We ran r2SCAN on O at the asymmetric 61.9° grain boundary (1 -5 5)/(-7 -1 1) (Σ17) in bcc Mo (lowest arrangement found, 2.82 solute atoms per nm²) (remark: not checked against measurements; the solute changed the boundary's structure; a lower structure may exist) and found that its average segregation energy per solute atom, referenced to the solute's most stable site in bulk Mo (negative = bound) is -2.59 eV.